First-principles data

alpha-quartz SiO2 (space group #154), (0001)-plane biaxial strain: +1%
functional: non-SCC DFTB (tight binding)
lowest optical-branch frequency at the BZ center (negative for an imaginary mode): 104.0 1/cm

monoclinic ScIn3O6 (space group #8)
functional: mBJ
remark: doubtful
harmonic mean of the directional hole effective masses: 2.165 m_0

monoclinic Ge3Si7 (space group #8), (100)-plane biaxial strain: +2%
functional: PBE
longest Ge–neighbour distance in the first coordination sphere: 2.487 Å
lattice strain Δd/d_0 of the (100) planes: -0.918 %

orthorhombic RhAgCuIn (space group #47)
functional: SevenNet-0 (machine-learned potential)
lowest optical-branch frequency at the BZ center (negative for an imaginary mode): 88.27 1/cm